DFT results

- clean ruthenium (101̄0) surface, reaction HfCl4 → HfCl3* + Cl*, simulation cell cross-section 0.92 nm²: optB88-vdW//r2SCAN+rVV10 (remark: r2SCAN+rVV10 missed its lab check on barriers; its electronic state is in doubt; r2SCAN+rVV10's magnetism here may be an artefact) energy barrier with respect to the adsorbed state 0.25 eV, transition-state energy relative to the separated reactants -3.61 eV